Computed values

formula & system & theory & remark & result \\
\hline
an O vacancy near the interface of amorphous HfO2 on monolayer MoS2 & 1.6 Å into the amorphous HfO2 from interface 2, total charge 0, reaction: the O vacancy + H2 → 2 H on its cations & r²SCAN+rVV10 & one path at one site in one model; a lower spin state wasn't relaxed; not checked against measurements & reverse barrier 0.63 eV \\
dangling bond on a Si atom back-bonded to three Si, near the interface between SiO$_{2}$ and Si-strained Si$_{0.75}$Ge$_{0.25}$(001) & 0.8 Å into the Si0.75Ge0.25 from interface 2, total charge +1, reaction: Si-F → bare Si + F in a nearby bond & HISS & one path at one site in one model; the products have a lower arrangement; not checked against measurements & reverse barrier 1.24 eV \\
β-Si$_{3}$N$_{4}$(0001) with surface densities of 6.0 NH$_{2}$/nm² and 6.0 NH/nm² & etch step (*N)SiF3 + HF(g) → *NH + SiF4(g) (HF breaking the last Si-N back bond; once the site has reacted with 2 HF; the site also has a dative bond), surface area of 1.50 nm² per cell & rev-vdW-DF2//r²SCAN+rVV10 & r2SCAN+rVV10 missed its lab check on barriers; a higher saddle may lie on the way; other bonds change too; the by-product is still bonded; the reference surface relaxed to a lower form; the saddle covers only a later part of the step; the saddle covers only part of the step & reverse barrier from the adsorbed products 1.39 eV \\
a Si dangling bond (backed by three O) near the interface of SiO2 on Si0.5Ge0.5(001) strained to Si & 3.6 Å into the amorphous SiO2 from interface 2, total charge 0, reaction: Si-H + HF → Si-F + H2 & r2SCAN meta-GGA & one path at one site in one model; not checked against measurements & reverse barrier 2.63 eV \\
Si(100)-(2×1), with one Cl on each dimer atom & etch step Cl(g) → Cl (on its neighbour Si), with the surface's Si-Si parted (the first reaction of Cl• near the C-Si back bond of (*Si)2CCl2; once the site has reacted with 1 Cl2; C in place of the reacting Si atom), 1.18 nm² cell & r²SCAN+rVV10 & this method missed its lab check on barriers; a lower path may exist; another bond may react more easily; includes the strain of a crowded layer; its electronic state is in doubt; semilocal DFT tends to lower or remove radicals' barriers; the etchant has already bound at the start; the path was followed in a higher electronic state; the saddle covers only part of the step; the saddle may be that of another motion & reverse barrier 1.40 eV \\
amorphous SiO2 with 4.1 OH per nm² & etch step (*O)2Si(OH)2 + HF(g) + NH3(g) → (*O)SiF(OH)2 + *OH + NH3(g) (HF breaking the Si-O back bond, with NH3 as the proton's relay), at a site where one Si atom starts bonded to O at 1.60, O at 1.63, O at 1.64, O at 1.64 Å, 1.45 nm² cell & HSE06-D3(BJ)//r²SCAN+rVV10 & r2SCAN+rVV10 missed its lab check on barriers; a higher saddle may lie on the way; one patch of a glass that a learned potential made; one site of one small amorphous model; the saddle covers only a later part of the step; the saddle covers only part of the step; the surface is metastable, as it has a lower form & reverse barrier from the adsorbed products 0.12 eV \\
near-interface Ge dangling bond backed by three Ge, Al$_{2}$O$_{3}$ on Ge(001) & 0.7 Å into the Ge from interface 1, the upper (001) face of Ge against Al2O3, total charge 0, reaction: Ge-H + H′2 → Ge-H′ + HH′ & r²SCAN+rVV10 & one path at one site in one model; an end point may not be fully relaxed; more than one step, with one saddle converged; HSE06 and r2SCAN have different tops; not checked against measurements & reverse barrier 0.87 eV \\
bare Ge(100), with buckled dimers (p(2×2)) & reaction TiCl3* → TiCl2* + Cl* (further dissociation; following TiCl4 → TiCl3* + Cl*; the grafted Ti is bonded to two Ge of the surface), A = 1.28 nm² per surface cell & r²SCAN+rVV10 & not checked against measurements; a spin crossing wasn't calculated; a state may be no true minimum & reverse barrier 0.54 eV \\
Si dangling bond backed by two O and one Si near the SiO$_{2}$/Si(110) interface & 1.4 Å into the amorphous SiO2 from interface 1, total charge 0, reaction: among the atoms of Si• + H2S, a step that breaks S-H and forms Si-H & HISS & one path at one site in one model; a more direct path may be much lower; the products have a lower arrangement; not checked against measurements & reverse barrier 0.49 eV \\
hydroxylated bixbyite In$_{2}$O$_{3}$(111) with 3.4 bridging OH per nm² & etch step *In + *OH + HF(g) + HF(g) → *In-F + HF(g) + H2O(g) (HF turning OH into H2O, with a second HF as the proton's relay), simulation cell of 1.78 nm² & RPBE//r²SCAN+rVV10 & not checked against measurements; a barrierless path may exist; a higher saddle may lie on the way; the saddle covers only a later part of the step; the saddle covers only part of the step; the saddle may be that of another motion & reverse barrier from the adsorbed products 0.03 eV \\
bare AlN(10-10) & etch step CCl4(g) → CCl3 (on 2 Al) + Cl (on 1 Al), where the CCl3 is held only through its Cl, with no bond from its C to the surface (CCl4 breaking its C-Cl bond), 0.93 nm² cell & r²SCAN+rVV10 & not checked against measurements; a far lower form of the product probably exists & reverse barrier 0.75 eV \\
otherwise clean Al$_{0.5}$Ga$_{0.5}$N(10$\bar{1}$0) surface & reaction NH3(g) + CH3* → NH2* + CH4(g) (exchange with a surface group; the molecule's H atom bonds to the surface group's C atom, and the rest of the molecule stays on the surface) at a surface Ga atom, H adsorbed on a neighbouring N atom, 1.27 nm² slab cell & HSE06-D3(BJ)//r²SCAN+rVV10 & not checked against measurements; a higher saddle may lie on the way; one random arrangement of the alloy; the barrier may be largely the molecule's release from another site; the saddle covers only a later part of the step; the saddle covers only part of the step & reverse barrier from the adsorbed products 0.59 eV \\
near-interface Si dangling bond backed by three Si, HfO$_{2}$ on Si(001) & 0.7 Å into the Si from interface 2, the lower (001) face of Si against HfO2, total charge 0, reaction: Si-H + H2O → Si-OH + H2 & RPBE & one path at one site in one model; an end point may not be fully relaxed; more than one step, with one saddle converged; the path dips below its end; not checked against measurements & reverse barrier 1.36 eV \\
an As dangling bond (backed by one As, one Ga and one In) near the interface of Al2O3 on As-terminated In0.5Ga0.5As(001) & 1.3 Å into the In0.5Ga0.5As from interface 1, the upper As-terminated (001) face of In0.5Ga0.5As against Al2O3, total charge 0, reaction: As• + NH3 → As-NH2 + H & RPBE & one path at one site in one model; the released atom ends up bonded, not free; an end point may not be fully relaxed; may include a change elsewhere in the stack; more than one step, with one saddle converged; the path dips below its end; not checked against measurements & reverse barrier 0.71 eV \\
Si dangling bond with two Ge back bonds and one O back bond near the interface between a HfO$_{2}$/SiO$_{2}$ stack and Si$_{0.75}$Ge$_{0.25}$(001) strained to the Si lattice constant & 0.4 Å into the Si0.75Ge0.25 from interface 4, the lower (001) face of Si0.75Ge0.25 against SiO2, total charge 0, reaction: Si• + HF → Si-F + H & HISS & one path at one site in one model; the released atom ends up bonded, not free; an end point may not be fully relaxed; more than one step, with one saddle converged; not checked against measurements & reverse barrier 2.87 eV \\
bare MgO(100) surface & ligand transfer O* + MoF6 → O-MoF5* + F*, which hands F to a top Mg atom (originally bonded to 5 O), surface area of 1.41 nm² per cell & r²SCAN+rVV10 & not checked against measurements; a higher saddle may lie on the way; a lower path may exist; includes a rearrangement of the surface; its electronic state is in doubt; the path was followed in a higher electronic state & reverse barrier 0.30 eV \\